Simulation summary

Si(100)-(2×1), with one H on each dimer atom versus amorphous SiO2 with 4.1 OH per nm², initial uptake of MoOCl4 with no inhibitor, precursor at 10 Pa by transition-state theory on r²SCAN+rVV10 (no better than guessing on published processes) (remark: this method missed its lab check on sticking probabilities; first steps on ideal surfaces, not a film's selectivity; one patch of a glass that a learned potential made; the limits are for a further step that takes 1 s or no time; the slab has a lower form; this approach missed its lab check on selectivity; uptake on H-terminated Si is rough) => lower limit of log10 of the uptake rate on H-terminated Si over that on SiO2 (250 °C) -5.3, lower limit of log10 of the uptake rate on H-terminated Si over that on SiO2 (400 °C) -4.0, lower limit of log10 of the uptake rate on H-terminated Si over that on SiO2 (550 °C) -4.2, upper limit of log10 of the uptake rate on H-terminated Si over that on SiO2 (250 °C) -3.3, upper limit of log10 of the uptake rate on H-terminated Si over that on SiO2 (400 °C) -2.6, upper limit of log10 of the uptake rate on H-terminated Si over that on SiO2 (550 °C) -2.1